Formula, Space group, System, Theory, Remark, "S (300 K, doping 1e+18 cm⁻³) [μV K⁻¹]", "S (300 K, doping 1e+19 cm⁻³) [μV K⁻¹]", "S (300 K, doping 1e+20 cm⁻³) [μV K⁻¹]", "S (300 K, doping 1e+21 cm⁻³) [μV K⁻¹]"
BaGeO3, P212121, holes, r²SCAN+SOC, "The holes are so heavy that they may hop rather than move in bands, which the calculation assumes", 787, 588, 391, 199